DFT results

Sulfur interstitial migration in WN in Pm-3m (resting state: S_N + kicked-out N) was studied in RPBE + harmonic transition-state theory on rescaled r2SCAN geometries and vibrations (remark: not checked against measurements; the lowest interstitial has a host atom off its site, which may take a high barrier to reach; in the undisturbed crystal it would dissolve less, bind to vacancies more strongly and perhaps move faster; one saddle of the network is mostly a move of host atoms, with an assumed prefactor; a lower path may have been missed; most of the impurity would be trapped at vacancies, so a measured diffusivity would be lower), where its log10 diffusivity (m²/s, T = 100 °C) equals -62.9, its log10 diffusivity (m²/s, T = 400 °C) equals -38.0, its log10 diffusivity (m²/s, T = 800 °C) equals -26.4, its Arrhenius activation energy E_a of diffusion at 400 °C equals 4.14 eV and its log₁₀[D₀/(m² s⁻¹)] at 400 °C equals -6.9.
Within r2SCAN ΔSCF on HSE06 geometries, an O atom (bonded to 1 Ga at 1.88 Å and 3 Zn at 2.02 to 2.17 Å; 5.0 Å from the defect's centre; 5.8 Å into the amorphous InGaZn4O7 from the other interface) at an O vacancy (charge 0; 5.5 Å into the amorphous InGaZn4O7 from the interface) in a stack of a-HfO2 on a-InGaZn4O7 (remark: atoms' shifts narrowly missed their lab check; one small model of the interface) is found to have a defect-induced shift in the O 1s binding energy of the same atom of 0.25 eV.
Within DFT (r2SCAN), a normal near-interfacial Ge-Ge bond (H added) in GeO2-on-Ge(001) model 2 (in the germanium, 0.0 Å away from interface 1) (remark: one site in one model; the passivant doesn't stay bonded at the defect; not checked against measurements) is found to have an energy change on passivation, with atoms exchanged with H2 molecules and the Fermi level at the centre of the germanium band gap (negative if energy is released) of -0.04 eV.
A gain peak (mostly the antisymmetric deformation of CH3 bonded to Si) in the infrared difference spectrum (after less before, reacting groups only, field normal to the surface, 20 cm-1 line width) of the step SiH3CH3(g) → SiH2CH3* + H* (at the two atoms of one dimer (bare Si and bare Si)) on clean Si0.25Ge0.75(001)(2×1) (2.5 nm² supercell) was studied in r2SCAN+rVV10 (remark: the product may have lower forms), where its ω_harm equals 1443 1/cm.